First-principles data

1. pristine (0001) facet of Co, ordered monolayer of the carboxylic acid C7H6O2 (R-COOH → RCOO* + ½ H2, R = phenyl), 3.81 molecules per nm², 2 per cell: optB88-vdW on rev-vdW-DF2 geometries (remark: not checked against measurements; uncertain by about 0.2 μB) coating-induced spin moment change of the ferromagnetic slab -0.1 μB per molecule